ordered TaW4.5Mo0.5 (space group P-3m1, trigonal), (11-20)-plane biaxial strain: +1.6%, cell clamped out of plane
functional: DFT (r2SCAN)
electronic DOS in a window of about ±0.4 eV centered on the Fermi energy: 0.376 states/eV per atom
E(ε) − E(0): 16.64 meV/atom
average in-plane stress (tensile positive): 10.08 GPa

FeSnPb (space group Ima2, orthorhombic), FM
functional: BLYP
electronic DOS in a window of about ±0.4 eV centered on the Fermi energy: 0.768 states/eV per atom
spin polarisation near the Fermi level: -33.64 %
maximum local spin moment: 2.339 μB

Ge9C7 (space group P3m1)
functional: r2SCAN+rVV10
electronic DOS in a window of about ±0.4 eV centered on the Fermi energy: 0.227 states/eV per atom

Au8InSn2 (space group C2/m, monoclinic), (001)-plane biaxial strain: -2.25%, cell clamped out of plane
functional: DFT (r2SCAN)
electronic DOS in a window of about ±0.4 eV centered on the Fermi energy: 0.297 states/eV per atom

NbTa2W8 (space group C2/m)
functional: DFT (PBEsol)
electronic DOS in a window of about ±0.4 eV centered on the Fermi energy: 0.422 states/eV per atom
Hill shear modulus: 128.3 GPa
Young's modulus E in the Hill approximation: 335.2 GPa
Hill-averaged Poisson ratio: 0.306
longitudinal acoustic velocity (polycrystalline average): 5.046 km/s
transverse acoustic velocity v_T in polycrystalline form: 2.667 km/s

HfCoSi (space group Pnma)
functional: DFT (LDA)
electronic DOS in a window of about ±0.4 eV centered on the Fermi energy: 0.683 states/eV per atom

ordered MgNi5As1.5P0.5 (space group C2, monoclinic), (010)-plane biaxial strain: -1.5%
functional: WC
electronic DOS in a window of about ±0.4 eV centered on the Fermi energy: 0.622 states/eV per atom

Cs2LiRuC6N6 (space group Fm-3m, cubic)
functional: PBEsol+SOC
electronic DOS in a window of about ±0.4 eV centered on the Fermi energy: 0.329 states/eV per atom
maximum local spin moment: 0.616 μB
largest orbital moment magnitude on any atom: 0.141 μB

CoPtAl2 (space group P21, monoclinic)
functional: DFT (LDA)
electronic DOS in a window of about ±0.4 eV centered on the Fermi energy: 0.701 states/eV per atom
maximum local spin moment: 0.000 μB

SnGe11 (space group C222, orthorhombic)
functional: DFT (PBEsol)
electronic DOS in a window of about ±0.4 eV centered on the Fermi energy: 0.051 states/eV per atom

RhIn3 (space group P42/mnm)
functional: optB88-vdW
electronic DOS in a window of about ±0.4 eV centered on the Fermi energy: 0.355 states/eV per atom

Ti5Al11 (space group P4mm, tetragonal), +2.4% uniaxial strain parallel to [110]
functional: SCAN
electronic DOS in a window of about ±0.4 eV centered on the Fermi energy: 0.447 states/eV per atom